DFT results

[PBEsol] L10 NiPd in P4/mmm: volume = 12.6 Å³ per atom
[PET-OMat-S (machine-learned potential)] MgCdZn2Se2S2 in Cm: volume = 24.1 Å³ per atom